Calculated properties

Zr<sub>8</sub>C<sub>2</sub>N<sub>3</sub>(001) slab (space group C2/m); r2SCAN; surface energy 2.21 J m-2
YCu<sub>2</sub>O<sub>4</sub>(111) slab (space group C2/c); r2SCAN; surface energy 1.31 J m-2
Cs<sub>5</sub>Bi<sub>4</sub>(100) slab (space group C2/m); r2SCAN+rVV10; surface energy 0.23 J m-2
chalcopyrite ZnSiSb<sub>2</sub>(100) slab; r2SCAN; surface energy 0.63 J m-2
FeNiCuGe2 (space group Pmma), (101) surface; r2SCAN; surface energy 1.44 J m-2
Au<sub>3</sub>HfTe<sub>4</sub>(100) slab (space group C2/m); r2SCAN; surface energy 0.03 J m-2
NbW<sub>8</sub>(01-12) slab (space group R-3); r2SCAN; surface energy 3.81 J m-2
ordered AlAs<sub>0.5</sub>P<sub>0.5</sub>(100) slab (space group P-4m2); r2SCAN+rVV10; surface energy 1.07 J m-2
Sr2IrO5 (space group Pnma), (001) surface; r2SCAN; surface energy 0.68 J m-2
Ag<sub>4</sub>Bi<sub>2</sub>O<sub>5</sub>(001) slab (space group Pnna); r2SCAN; surface energy 0.41 J m-2
eta-Nb<sub>3</sub>Fe<sub>3</sub>N(110) slab (space group Fd-3m); r2SCAN+rVV10; surface energy 2.98 J m-2
W31Ga (space group Fm-3m), (311) surface; r2SCAN; surface energy 3.90 J m-2
Sc<sub>2</sub>In<sub>4</sub>O<sub>9</sub>(0001) slab (space group P-3c1); r2SCAN+U; surface energy 1.37 J m-2
zircon-type ZrSiO<sub>4</sub>(110) slab; r2SCAN+rVV10; surface energy 1.63 J m-2
Ca<sub>32</sub>Ti<sub>7</sub>MoN<sub>32</sub>(011) slab (space group P1); r2SCAN (remark: may be polar); surface energy 0.97 J m-2
TmAgSn (space group P63mc), (0001) surface; r2SCAN+rVV10; surface energy 1.60 J m-2
Li<sub>2</sub>ZrO<sub>3</sub> (lithium zirconate) (space group C2/c), (001) surface; r2SCAN+rVV10; surface energy 0.88 J m-2
Zn<sub>2</sub>OSe(103) slab (space group I-42d); r2SCAN; surface energy 0.65 J m-2
Ba<sub>3</sub>Ga<sub>3</sub>N<sub>5</sub>(101) slab (space group C2/c); r2SCAN; surface energy 0.81 J m-2
Th<sub>3</sub>RuTe<sub>2</sub>(131) slab (space group C2/m); r2SCAN; surface energy 0.77 J m-2
NiGeSb(100) slab (space group P2<sub>1</sub>/c), no spin; r2SCAN; surface energy 0.81 J m-2
Ti<sub>5</sub>O<sub>8</sub>(11-1) slab (space group P1); r2SCAN; surface energy 1.22 J m-2
FeCo<sub>8</sub>(411) slab (space group I4/mmm); r2SCAN; surface energy 2.64 J m-2
YPd<sub>6</sub>Si<sub>4</sub>(30-31) slab (space group P-6m2); r2SCAN; surface energy 1.39 J m-2